Computed values

1. H_i in amorphous InGaZnO4 with a low mass density of 5.24 g/cm³, sample #4 (168 atoms), Fermi level at the CBM, relative to ½H2: DD-PBE0 (remark: a learned potential made the glass; the activation energy is too high, to judge by measurements; the highest saddle's energy is only estimated) sum of the lowest formation energy and the long-range migration barrier, charge +1 0.91 eV